DFT results

formula  theory  depth of the Fermi level EF inside the slab's energy bands [eV]  base-10 logarithm of the contact resistivity to p-type material [Ω cm²]
B-type CoSi₂ contact to 3 × 10²⁰ cm⁻³ doped Si with 1/3 monolayer of Al in atomic plane 0  VASP (PBE)  0.00  -8.87